{"compound": "GaAlN2", "space_group": "R-3m", "method": "LDA", "computed smallest valence-to-conduction band gap at the same k-point [eV]": 2.695}
{"compound": "hexagonal Ba2Mg2As2O", "space_group": "P63/mmc", "system": "lattice parameters set to Ba2Mg2Sb2O values", "method": "PBEsol", "computed smallest valence-to-conduction band gap at the same k-point [eV]": 0.900}
{"compound": "orthorhombic AlB2N3", "space_group": "Imm2", "system": "at 6 gigapascals", "method": "BEEF-vdW", "computed smallest valence-to-conduction band gap at the same k-point [eV]": 3.579}
{"compound": "orthorhombic Sr2Ta2O7", "space_group": "Cmcm", "system": "at 15 gigapascals", "experiment": "Sr2Ta2O7 (Cmcm) at ambient pressure: band gap = 4.6 eV (powder)", "method": "RS-DDH", "computed smallest valence-to-conduction band gap at the same k-point [eV]": 4.878}